Computed values

RaHfS3 [I4/mcm], gap: HSE06, wavelength: 589, thickness: 500 / r2SCAN+rVV10 with independent particles and HSE06's gap, where absorption reaches 1 per μm (remark: by direct transitions alone, 0.21 eV above the indirect gap) / absorption onset (α = 1 μm⁻¹): 2.03 eV
lithium metavanadate [R3c], gap: own, wavelength: 589, thickness: 500 / r2SCAN with independent particles and r2SCAN's gap, where absorption reaches 1 per μm (remark: by direct transitions alone, 0.29 eV above the indirect gap) / absorption onset (α = 1 μm⁻¹): 3.00 eV
Sr2PdO3 [Immm] / r2SCAN with independent particles and r2SCAN's gap, where absorption reaches 1 per μm (remark: by direct transitions alone, 1.56 eV above the indirect gap) / absorption onset (α = 1 μm⁻¹): 2.14 eV
potassium azide [C2/m], gap: HSE06, wavelength: 589, thickness: 500 / r2SCAN+rVV10 with independent particles and HSE06's gap, where absorption reaches 1 per μm / absorption onset (α = 1 μm⁻¹): 5.69 eV
AgSiF5 [I-4] / an independent-particle absorption spectrum (r2SCAN+rVV10, shifted to HSE06's gap) (remark: by direct transitions alone, 0.97 eV above the indirect gap) / absorption onset (α = 1 μm⁻¹): 5.95 eV
Al4Si4C7 [R-3m] / r2SCAN+rVV10 with independent particles and HSE06's gap, where absorption reaches 1 per μm (remark: by direct transitions alone, 1.86 eV above the indirect gap) / absorption onset (α = 1 μm⁻¹): 3.49 eV
RbTe [P-62m] / an independent-particle absorption spectrum (r2SCAN, shifted to HSE06's gap) (remark: by direct transitions alone, 2.04 eV above the indirect gap) / absorption onset (α = 1 μm⁻¹): 3.28 eV
tetragonal barium peroxide [I4/mmm] / r2SCAN+rVV10 with independent particles and HSE06's gap, where absorption reaches 1 per μm (remark: 1.53 eV above the gap) / absorption onset (α = 1 μm⁻¹): 5.35 eV